First-principles data

r²SCAN run on ScHf3As4 (I4/mmm) finished: interband contribution to ε2 at 3 eV = 9.6, interband contribution to ε2 at 5 eV = 11
r²SCAN run on AgRuO3 (Pmmm) finished: interband contribution to ε2 at 0.5 eV = 6.1, interband contribution to ε2 at 0.75 eV = 9.1, interband contribution to ε2 at 1 eV = 21, interband contribution to ε2 at 1.25 eV = 23, interband contribution to ε2 at 1.5 eV = 16, interband contribution to ε2 at 2 eV = 6.8
r²SCAN run on Nb12MoSn3 (Pmmm) finished: interband contribution to ε2 at 3 eV = 19, interband contribution to ε2 at 5 eV = 11
r²SCAN run on Y2Zn2In3 (Cmcm) finished: interband contribution to ε2 at 0.5 eV = 32, interband contribution to ε2 at 0.75 eV = 32, interband contribution to ε2 at 1 eV = 38, interband contribution to ε2 at 1.25 eV = 33, interband contribution to ε2 at 1.5 eV = 26, interband contribution to ε2 at 2 eV = 28